single Ru atom adsorbed on the bcc W(100) surface in each periodic cell, 161 Å² surface cell / DFT-r2SCAN (remark: not checked against measurements; the bare face reconstructs in this cell) / share of surface-reflected electrons that conserve k∥: 0.69 / interband reflection fraction for electrons: 0.37
bcc Mo(100) with 8.2 × 10¹⁴ atoms/cm² of randomly deposited N after a post-deposition anneal, mean of 2 samples, 159 Å² surface cell / DFT-r2SCAN (remark: not checked against measurements; the bare face reconstructs in this cell) / share of surface-reflected electrons that conserve k∥: 0.53 / interband reflection fraction for electrons: 0.35
CsCl-type NiAl(110) with one adsorbed F atom per cell, 93 Å² surface cell / DFT-r2SCAN (remark: not checked against measurements) / share of surface-reflected electrons that conserve k∥: 0.92 / interband reflection fraction for electrons: 0.05
fcc Ir(100) with 7.6 nm⁻² of H, randomly deposited and then annealed, mean of 2 samples, 118 Å² surface cell / DFT-r2SCAN (remark: not checked against measurements) / share of surface-reflected electrons that conserve k∥: 0.76 / interband reflection fraction for electrons: 0.24
fcc Cu(100) with 7.8 nm⁻² of Ti, randomly deposited and then annealed, mean of 2 samples, 102 Å² surface cell / DFT-r2SCAN (remark: not checked against measurements; the added atoms have clustered) / share of surface-reflected electrons that conserve k∥: 0.16 / interband reflection fraction for electrons: 0.00
(111) face of face-centered cubic rhodium with 0.75 monolayer of rhodium adsorbed at random lattice positions, mean of 2 samples, 100 Å² surface cell / DFT-r2SCAN (remark: not checked against measurements) / share of surface-reflected electrons that conserve k∥: 0.32 / interband reflection fraction for electrons: 0.47
Al₂O₃-capped fcc Ir(100) with a thin, melt-quenched cap, layer of 51 atoms per nm², mean of 2 samples, 118 Å² surface cell / DFT-r2SCAN (remark: not checked against measurements; a learned potential made the layer) / share of surface-reflected electrons that conserve k∥: 0.49 / interband reflection fraction for electrons: 0.38
fcc Cu(110) under a thin melt-quenched TiN layer, layer of 44 atoms per nm², mean of 2 samples, 108 Å² surface cell / DFT-r2SCAN (remark: not checked against measurements; a learned potential made the layer; so thin a layer can crystallize, which makes the result depend on the cell) / share of surface-reflected electrons that conserve k∥: 0.27 / interband reflection fraction for electrons: 0.00
Pnma Rh2Si(010) roughened by a half-monolayer strip of its own atoms between two straight steps, steps about 14.7 Å apart, 161 Å² surface cell / DFT-r2SCAN (remark: not checked against measurements) / share of surface-reflected electrons that conserve k∥: 0.49 / interband reflection fraction for electrons: 0.52
hcp Ru(0001) with one adsorbed Ru atom per cell, 101 Å² surface cell / DFT-r2SCAN (remark: not checked against measurements) / share of surface-reflected electrons that conserve k∥: 0.61 / interband reflection fraction for electrons: 0.34
annealed layer of randomly deposited O (4.1 atoms/nm²) on Si-terminated fluorite CoSi₂(111), mean of 2 samples, cut with its top layer 0.77 Å above the next (Co) layer, 147 Å² surface cell / DFT-r2SCAN (remark: not checked against measurements) / share of surface-reflected electrons that conserve k∥: 0.38 / interband reflection fraction for electrons: 0.48
bcc Mo(211) with a thin Si₃N₄ capping layer made by melt-quenching, layer of 48 atoms per nm², mean of 2 samples, 146 Å² surface cell / DFT-r2SCAN (remark: not checked against measurements; a learned potential made the layer) / share of surface-reflected electrons that conserve k∥: 0.32 / interband reflection fraction for electrons: 0.43
CsCl-type RhAl(110) with one adsorbed Rh atom per cell, 100 Å² surface cell / DFT-r2SCAN (remark: not checked against measurements; a wider cell would probably scatter more) / share of surface-reflected electrons that conserve k∥: 0.90 / interband reflection fraction for electrons: 0.08
fcc Al(111) under a thin melt-quenched Ru layer, layer of 29 atoms per nm², mean of 2 samples, 111 Å² surface cell / DFT-r2SCAN (remark: not checked against measurements; a learned potential made the layer; so thin a layer can crystallize, which makes the result depend on the cell) / share of surface-reflected electrons that conserve k∥: 0.29 / interband reflection fraction for electrons: 0.11
L12 Al3Li(111) with a flat, clean surface, 111 Å² surface cell / DFT-r2SCAN (remark: not checked against measurements) / share of surface-reflected electrons that conserve k∥: 1 / interband reflection fraction for electrons: 0.36
Ru₂Al₃(110) (Os₂Al₃ structure) roughened with 0.5 ML of native adatoms randomly placed on lattice sites, mean of 2 samples, 155 Å² surface cell / DFT-r2SCAN (remark: not checked against measurements) / share of surface-reflected electrons that conserve k∥: 0.38 / interband reflection fraction for electrons: 0.51
C54 TiSi2(001) with 8.3 O atoms per nm², deposited at random and annealed, mean of 2 samples, 157 Å² surface cell, with a the shortest axis and c the longest / DFT-r2SCAN (remark: not checked against measurements; the bare face reconstructs in this cell) / share of surface-reflected electrons that conserve k∥: 0.27 / interband reflection fraction for electrons: 0.59
(100)-oriented θ-CuAl₂ surface ending in a layer of Al and bearing a single H adatom in each cell, cut with its top layer 1.09 Å above the next (Al) layer, 115 Å² surface cell / DFT-r2SCAN (remark: not checked against measurements; the bare face reconstructs in this cell) / share of surface-reflected electrons that conserve k∥: 0.70 / interband reflection fraction for electrons: 0.26
Al-terminated CsCl-type NiAl(100) under a thin melt-quenched TaN layer, layer of 44 atoms per nm², mean of 2 samples, 131 Å² surface cell / DFT-r2SCAN (remark: not checked against measurements; a learned potential made the layer) / share of surface-reflected electrons that conserve k∥: 0.34 / interband reflection fraction for electrons: 0.16
fcc Cu(111) under a thin melt-quenched Ti layer, layer of 26 atoms per nm², mean of 2 samples, 89 Å² surface cell / DFT-r2SCAN (remark: not checked against measurements; a learned potential made the layer; so thin a layer can crystallize, which makes the result depend on the cell; a lower electronic state was found but not used) / share of surface-reflected electrons that conserve k∥: 0.50 / interband reflection fraction for electrons: 0.00
Al₃Lu(111) (L1_2, Cu3Au prototype) with one N* adsorbate per cell, 120 Å² surface cell / DFT-r2SCAN (remark: not checked against measurements) / share of surface-reflected electrons that conserve k∥: 0.70 / interband reflection fraction for electrons: 0.31
Al₂O₃-capped hcp Ru(101̄0) with a thin, melt-quenched cap, layer of 49 atoms per nm², mean of 2 samples, cut with its top layer 0.78 Å above the next, 92 Å² surface cell / DFT-r2SCAN (remark: not checked against measurements; a learned potential made the layer) / share of surface-reflected electrons that conserve k∥: 0.44 / interband reflection fraction for electrons: 0.61
fluorite-structured PtAl₂(110) with one chlorine adatom in each surface cell, 148 Å² surface cell / DFT-r2SCAN (remark: not checked against measurements) / share of surface-reflected electrons that conserve k∥: 0.87 / interband reflection fraction for electrons: 0.24
SiOCH-capped hcp Ru(101̄0) with a thin, melt-quenched cap, layer of 63 atoms per nm², mean of 2 samples, cut with its top layer 0.78 Å above the next, 92 Å² surface cell / DFT-r2SCAN (remark: not checked against measurements; a learned potential made the layer) / share of surface-reflected electrons that conserve k∥: 0.37 / interband reflection fraction for electrons: 0.58